Computed values

## C1 In4 N3 [Pm-3m], on the lattice of Zr4CN3
PBE results
N(E) within ~0.2 eV of EF: 0.301 states/eV per atom

## Cd1 Cu1 [Pm-3m], +1% biaxial strain in the (001) plane
r2SCAN results
N(E) within ~0.2 eV of EF: 0.249 states/eV per atom
Fermi velocity averaged over the Fermi surface: 14.55 10⁵ m/s
mean biaxial stress (tension positive): 0.659 GPa

## Pt2 Se1 Te1, 2D sheet, on the lattice of Pt2STe
LDA results
N(E) within ~0.2 eV of EF: 0.586 states/eV per atom

## Al1 N1 P1 Tl1 [R3m]
PBEsol results
N(E) within ~0.2 eV of EF: 0.376 states/eV per atom
Fermi velocity averaged over the Fermi surface: 5.728 10⁵ m/s

## Mo7 Ru1 [Im-3m]
PBE results
N(E) within ~0.2 eV of EF: 0.994 states/eV per atom

## Ta1 W1 [Cmmm], +1.2% biaxial strain in the (001) plane
WC results
N(E) within ~0.2 eV of EF: 0.705 states/eV per atom
Fermi velocity averaged over the Fermi surface: 6.711 10⁵ m/s

## Ti1 W1 [Cmmm]
r2SCAN results
N(E) within ~0.2 eV of EF: 1.303 states/eV per atom
Fermi velocity averaged over the Fermi surface: 4.132 10⁵ m/s
ΔE (vs. P4/mmm phase): -132.0 meV per atom

## WVS4 [P-6m2]
LDA results
N(E) within ~0.2 eV of EF: 0.505 states/eV per atom
largest local spin magnetic moment μ_spin: 0.000 μ_B

## rock-salt TaC [Fm-3m]
PBEsol results
N(E) within ~0.2 eV of EF: 0.315 states/eV per atom
Fermi velocity averaged over the Fermi surface: 9.573 10⁵ m/s

## L12 Ni3Pt
PBE results
N(E) within ~0.2 eV of EF: 1.520 states/eV per atom
Fermi velocity averaged over the Fermi surface: 2.663 10⁵ m/s
spin polarisation in the vicinity of the Fermi level: -66.56 %
largest local spin magnetic moment μ_spin: 0.727 μ_B

## As3 Ga1 In3 N1 [R3m]
revTPSS results
N(E) within ~0.2 eV of EF: 0.135 states/eV per atom

## Cu1 In1 [Imma]
PBE results
N(E) within ~0.2 eV of EF: 0.295 states/eV per atom
Fermi velocity averaged over the Fermi surface: 10.32 10⁵ m/s